Computed values

We ran r2SCAN meta-GGA on Ta_Co[0] (site 1 of 4) in TaNb2MoCo12 in I4mm (32-site supercell, all Δμ = 0 relative to the elemental phases) and found that its formation energy is 1.08 eV.

When V_Ga[0] (4-fold site) in Ga2Al4N3As3 in P3m1 (36-site supercell, all Δμ = 0 relative to the elemental phases) is calculated with r2SCAN meta-GGA, the formation energy is 0.62 eV.